DFT results

amorphous germanium-arsenic-selenium (47 at.% Ge, 16 at.% As and 37 at.% Se) by r²SCAN+rVV10 (remark: a learned potential made the glass; its conductivities tend to be high) => k_min(300 K) in the Cahill-Pohl model 0.41 W/m·K, high-temperature amorphous limit of thermal conductivity (Cahill–Pohl) 0.42 W/m·K, longitudinal speed of sound 3.10 km/s, shear wave speed 1.74 km/s